With hybrid DFT (HSE06), we obtain for UTe₄Br₅ [P1̄, No. 2] a calculated minimum direct band gap of 1.92 eV.
With DFT (r2SCAN), we obtain for Sc₄NiPt₂ [R3̄m, No. 166] a first-neighbor distance r(Sc–Pt) of 2.76 Å and a first-neighbor distance r(Sc–Ni) of 2.79 Å.